First-principles data

* initially pristine ZrN (100), with 9.5 N per nm² replaced by O, 0.84 nm² cell: r2SCAN+rVV10 (remark: from a provisional projection) avg. ICOHP (Zr–N back bonds, intact), before modification, surface Zr binding 3 added O -4.11 eV, post-modification mean ICOHP of surviving back bonds to N at surface Zr bonded to 3 added O -2.99 eV
* GaN(10$\bar{1}$0), starting from the clean surface, with 1.0 N per nm² each exchanged for 3 F, 0.99 nm² cell: r2SCAN+rVV10 (remark: from a provisional projection) avg. ICOHP (Ga–N back bonds, intact), before modification, surface Ga binding 1 added F -5.96 eV, post-modification mean ICOHP of surviving back bonds to N at surface Ga bonded to 1 added F -5.75 eV
* clean (100) surface of cubic TaN after uptake of 5.2 O atoms/nm², 0.77 nm² cell: r2SCAN+rVV10 (remark: a rebuilt layer, which a real surface needn't reach; from a provisional projection; the starting surface has a lower form) avg. ICOHP (Ta–N back bonds, intact), before modification, surface Ta binding 2 added O -4.00 eV, post-modification mean ICOHP of surviving back bonds to N at surface Ta bonded to 2 added O -6.16 eV
* H-adsorbed NbN(100) (θ = 5.2 H/nm², initially adsorbate-free surface), 0.78 nm² cell: r2SCAN+rVV10 (remark: a rebuilt layer, which a real surface needn't reach; from a provisional projection) avg. ICOHP (Nb–N back bonds, intact), before modification, surface Nb binding 1 added H -3.40 eV, post-modification mean ICOHP of surviving back bonds to N at surface Nb bonded to 1 added H -3.46 eV
* β-Si$_3$N$_4$(10$\bar{1}$0) with surface densities of 4.5 nm⁻² NH$_2$ and 4.5 nm⁻² NH, following replacement of 0.8 nm⁻² NH$_2$ with Br, 1.32 nm² cell: r2SCAN+rVV10 (remark: from a provisional projection) avg. ICOHP (Si–N back bonds, intact), before modification, surface Si binding 1 added Br -8.15 eV, post-modification mean ICOHP of surviving back bonds to N at surface Si bonded to 1 added Br -8.33 eV